crystal	symmetry	case	functional	ρ0λ along c [10⁻¹⁶ Ω m²]
Zn2Rh2CaB	P4/mmm	-	r2SCAN meta-GGA	14.95
MgTi5	P-6m2	-	r2SCAN meta-GGA	64.32
Al5Co	P4/mmm	-	r2SCAN meta-GGA	13.34
AgZrNb	I4mm	-	DFT (PBEsol)	12.94
Cu2CaSrSi2	P4mm	with the lattice vectors of SrCaIr2Si2	DFT (PBEsol)	31.65
GeHf2SiSb2	P-4m2	-	r2SCAN meta-GGA	48.59
ZnAu3Y2	R-3m	-	r2SCAN meta-GGA	10.85
GaPtCa	P63/mmc	-	r2SCAN meta-GGA	14.73